| Crystal | Case | Method | Remark | log₁₀(k_1/s⁻¹), forward step, per site with θ = 1 for each adsorbed reactant, T = 200 °C | log₁₀(k_1/s⁻¹), forward step, per site with θ = 1 for each adsorbed reactant, T = 300 °C | log₁₀(k_1/s⁻¹), forward step, per site with θ = 1 for each adsorbed reactant, T = 400 °C | log₁₀(k_−1/s⁻¹), reverse step, per site with θ = 1 for each reacting adsorbate, T = 300 °C |
|---|---|---|---|---|---|---|---|
| reaction Ir(cod)* + O* → Ir* + cyclo[CH(O)CH2CH2CHCHCH2CH2CH]* on Ir(100) | cod: 1,5-cyclooctadiene | harmonic transition-state theory on rev-vdW-DF2 | this method missed its lab check on barriers; only an estimate, as no saddle converged | -14.4 | -9.8 | -6.5 | 0.0 |